At the r2SCAN+rVV10 level, a 4-atom Zn cluster on α-cristobalite SiO2(101) with 4.9 single silanols per nm² (unreacted with the surface) (remark: this method missed its lab check; the flat form isn't level) shows an energy of the heaped or upright form less the flat-lying form of -0.61 eV.
According to r2SCAN, a Ga atom (neighbours O at 1.83, 1.86 and 1.88 Å; H at 1.56 Å; nearest metal Ga at 2.93 Å; 1.56 Å from the defect) at an O vacancy holding one H (charge -1; as H on metal; the missing O was bonded to 1 In, 2 Ga and 1 Zn; nearest metals Ga at 1.5 Å, Zn at 1.7 Å, In at 2.4 Å, Ga at 2.5 Å and Ga at 2.9 Å) in InGaZnO4 in the amorphous phase (remark: such values missed their lab check; a learned potential made the glass; it may ionize in a larger cell; metals trap two of the electrons, and in HSE06 such forms are almost never as stable as charge +1; the sign means little, as η is near 1) has a quadrupole coupling C_Q of ⁷¹Ga of -11.5 MHz and a field-gradient asymmetry η of 0.99.
At the optB88-vdW//rev-vdW-DF2 level, the surface step Si3H8* + Cl* → SiH3SiH2SiH2* + HCl* on the Ni/Si-terminated NiSi(111) surface at a preadsorbed Cl coverage of 6.9 nm⁻² (1.16 nm² cell) (remark: the same calculation in rev-vdW-DF2 missed its lab check on clean surfaces' barriers; the surface itself rearranges; it binds differently on the clean surface) shows an energy of the transition state less that on the clean surface, both relative to the gas of 0.95 eV.
According to r2SCAN ΔSCF on HSE06 geometries, an N atom (bonded to 1 H at 1.00 Å and 3 Ga at 1.96 Å; bonded to the added H; 3.9 Å into the GaN from the interface at the Ga face (0001) of GaN) at interstitial H (charge +1; 5.0 Å into the GaN from the interface at the Ga face (0001) of GaN) in a stack of pseudomorphic Al0.25Ga0.75N on GaN(0001) (remark: atoms' shifts narrowly missed their lab check; one small model of the interface; the alloy is an ordered stand-in) has a core-level N 1s binding-energy shift (relative to the same atom without the defect) of 1.25 eV.
According to RPBE ΔSCF on r2SCAN+rVV10 geometries, a C atom (bonded to H and 2 C, and to Ru of the surface; one of 3 alike) of intact adsorbed pyridine on bare RuAl(110) (coverage 1.00 per nm²) (remark: not checked against measurements) has a core-level C 1s binding-energy shift (relative to C bonded to H and 2 C in gaseous pyridine, a mean over 3 such atoms, after adding the adsorbate-free surface's work function) of -1.95 eV.
According to HSE06-D3(BJ)//r2SCAN+rVV10, the etch step (*Si)(*SiF)2SiF + F2(g) → (*Si)(*SiF)SiF2 + *SiF2 (F2 breaking the Si-Si chain bond) on Si(110), with one F on each top Si atom (1.25 nm² cell) (remark: r2SCAN+rVV10 missed its lab check on barriers; a lower path may exist; for an etchant aimed at that atom, though a free one may go elsewhere; the molecule's second half may instead land elsewhere or escape) has a reverse barrier of 6.96 eV.
At the r2SCAN+rVV10 + transition-state theory with a kT/h prefactor level, a regular Si-N bond near the Si3N4/Si(001) interface (0.5 Å into the Si from interface 1, total charge 0, reaction: among the atoms of Si-N + HF, a step that breaks F-H and forms Si-F and N-H) (remark: one path at one site in one model; a more direct path may be much lower; not checked against measurements) shows a log10 of the zero-point-corrected forward rate per second (at 125 °C) of 6.4, a log10 of the zero-point-corrected forward rate per second (at 400 °C) of 9.3, a log10 of the zero-point-corrected reverse rate per second (at 125 °C) of 5.3 and a log10 of the zero-point-corrected reverse rate per second (at 400 °C) of 8.6.
At the PBEsol on r2SCAN+rVV10 geometries level, a shorted capacitor of polar (Pca21) Hf0.5Zr0.5O2 (001) between W(110) electrodes (8 cation planes thick, ordered alloy, bcc W strained to fit the film, single domain, polarization counted from cubic fluorite, with Ge in place of all the outermost cations at its top interface, polarized toward the top interface) (remark: not checked against measurements; an interface reacted) shows a shift of the top interface's electron barrier from the stoichiometric interface's of -0.56 eV.
At the r2SCAN level, the C_i–O_i center in 4H-SiC (space group P63mc) (net spin 1 μB at charge -1 and 0 μB at charge -2) (remark: such values missed their lab check) shows a relaxation energy (charge -1, from the geometry of charge -2) of 0.80 eV, a Huang Rhys factor (charge -1, from the geometry of charge -2) of 19, an effective phonon energy (charge -1, along the -1/-2 configuration coordinate) of 39 meV, a relaxation energy (charge -2, from the geometry of charge -1) of 0.48 eV, a Huang Rhys factor (charge -2, from the geometry of charge -1) of 8.2 and an effective phonon energy (charge -2, along the -1/-2 configuration coordinate) of 53 meV.
According to PBEsol, a single W adatom on Ir(111) under 3% of biaxial tension (remark: the same calculation in r2SCAN+rVV10 missed its lab check on metal adatoms) has an adsorption energy from the free atom (negative if bound) of -7.994 eV.
At the PBEsol level, atomic site-swapping disorder in titanium silicide (TiSi) (space group Pnma) (long-range order parameter 0.75, where 1 is ordered and 0 random, begun with parallel moments) (remark: the lattice partly rebuilt itself on relaxing; a cell changed shape, which a film might not allow; relaxed without spin) shows a root-mean-square displacement of the atoms from their lattice sites of 0.46 Å and a largest principal strain against the perfect crystal at equal volume (in any cell, uncertain by up to 2 points) of 3.8 %.
At the r2SCAN level, Li substituting for Ti in amorphous Ru50Ti50 (mean over sites) (remark: not checked against measurements; a learned potential made the glass; only 1 site gave a value) shows a substitution energy (against bulk Li and bulk Ti) of 1.45 eV.
According to PBEsol on HSE06 geometries, the model's 7 O atoms bonded to two Al and one Zn in the amorphous Al2O3 in a stack of amorphous Al2O3/amorphous InGaZn4O7 heterostructure (remark: atoms' shifts narrowly missed their lab check; one small model of the interface) has a mean initial-state O 1s binding-energy shift (relative to the mean line inside the amorphous Al2O3) of 0.26 eV, a lowest initial-state O 1s binding-energy shift (relative to the mean line inside the amorphous Al2O3) of -0.20 eV and a highest initial-state O 1s binding-energy shift (relative to the mean line inside the amorphous Al2O3) of 0.68 eV.
According to rev-vdW-DF2 on r2SCAN+rVV10 geometries, the reaction Zn-O + H2 → Zn-H + H-O of one molecule with one Zn-O bond in ZnSnO3 glass (at one 2.07 Å bond picked as typical, with the attacked Zn bonded to 4 O, and the leaving O to 3 Zn and 1 Sn at angles of 80°, 109° and 125° to the bond) (remark: barely checked against measurements; a learned potential made the glass; other bonds change too; probably about 0.2 eV too low, to judge by coupled cluster on molecules; the search is unsure in glasses with a metal; reducing the cations instead may be far more favourable; the energy may include a settling of the glass; a higher saddle may lie on the way) has a transition-state energy (relative to the free gas and the empty glass) of 1.92 eV.
At the r2SCAN+rVV10 level, Br_Se point defect in suspended monolayer InSe (remark: such values missed their lab check) shows a transition level above valence band (+1/-1) of 1.70 eV, a transition level below conduction band (+1/-1) of 0.37 eV and a transition level relative to the vacuum level (+1/-1) of -4.57 eV.
According to r2SCAN on r2SCAN+rVV10 geometries, the reaction Ti-O + CH3OH → Ti-OCH3 + H-O of one molecule with one Ti-O bond in amorphous TiO2 (at one 1.96 Å bond picked as typical, with the attacked Ti bonded to 6 O, and the leaving O to 3 Ti at angles of 99° and 102° to the bond) (remark: the same calculation in r2SCAN+rVV10 missed its lab check on reaction energies; a learned potential made the glass; other bonds change too; the search is unsure in glasses with a metal; the attacked bond doesn't fully break) has a reaction energy (from the free gas and the empty glass, negative if favourable) of 3.06 eV.
According to HSE06 on r2SCAN geometries, an O atom (bonded to 1 Ga and 2 Zn at 1.82 to 1.91 Å) (the higher in coupling of 2 such) in a-Ga-Zn-O (cation ratio Ga:Zn = 1:1) (defect-free, quenched sample 7) (remark: such values missed their lab check; a learned potential made the glass) has a quadrupole coupling C_Q of ¹⁷O of 3.90 MHz.
According to r2SCAN+rVV10, magnesium-doped HfO2 in the polar Pca2_1 phase, Mg on 6.25% of cation sites with compensating V_O on 3.12% of O sites ((001) film at -2% biaxial strain, one quasi-random Hf30Mg2O62 cell) has a density of 10.319 g/cm³ and an effective polar phonon frequency of 311 cm-1.
At the TASK on r2SCAN geometries level, V-doped Si3Ge (P-4m2, 2.08% of Si sites substituted, 7.5×10²⁰ cm⁻³) (ordered alloy, periodic array of neutral dopants, site beside 2 Si and 2 Ge, at the undoped r2SCAN lattice, site symmetry mm2, no spin-orbit coupling) (remark: not checked against measurements; another form is close in energy, and other methods may prefer it) shows a mean energy of the majority-spin V d level in the valence band (above the valence band edge) of -0.64 eV, a bottom of the majority-spin V d level in the valence band (above the valence band edge) of -1.43 eV, a top of the majority-spin V d level in the valence band (above the valence band edge) of -0.29 eV, a filling of the majority-spin V d level in the valence band of 100 % and a share on V of the majority-spin V d level in the valence band of 51 %.
At the HISS level, As on Al's site in wurtzite AlN (space group P63mc) (net spin 0 μB at charge +2 and 1 μB at charge +1) (remark: one charge is never the lowest (negative U); such values missed their lab check) shows a vertical emission energy if radiative (electron capture at charge +2) of 0.88 eV, a vertical photoionization energy (electron release from charge +1) of 4.35 eV, a vertical emission energy if radiative (hole capture at charge +1) of 2.27 eV and a vertical photoionization energy (hole release from charge +2) of 5.74 eV.
According to ωB97M-V/SMD//B3LYP-D4, the transition state in the aqueous cleavage of the Al-O bond of Al(OH)2(H2O)-OSi(OH)3 (a cluster model of a silicate of Al) by OH⁻ (3 further explicit waters, etchant at 1 mol/L, hydrolysis; at this point: Al-O breaks) has a Al-O Wiberg bond order (bond to the leaving group) of 0.17, an intrinsic atomic orbital charge on the central Al of 1.47 e and an intrinsic atomic orbital charge on the leaving O of -0.88 e.
At the r2SCAN level, a Ga atom (bonded to 5 O at 1.85 to 2.15 Å) in amorphous 3:2:1 indium-gallium-zinc oxide (defect-free, quenched sample 6) (remark: such values missed their lab check; a learned potential made the glass) shows a quadrupole coupling C_Q of ⁷¹Ga of -5.7 MHz and a field-gradient asymmetry η of 0.74.
At the r2SCAN level, H interstitial in amorphous In-Sn-O (In:Sn = 5:1) (mean over O sites bonded to 2 In + 1 Sn) (remark: a learned potential made the glass; not checked against measurements) shows an energy relative to the average O site (charge +1) of -0.15 eV.
At the HSE06 level, the N_O–Sc_Hf center in ferroelectric orthorhombic HfO2 (in its lowest form at each charge) (remark: not checked against measurements) shows a relaxation volume (charge +3, Fermi level at the valence band top) of 7.5 Å³ and a relaxation volume (charge +3, Fermi level at the conduction band bottom) of 11.7 Å³.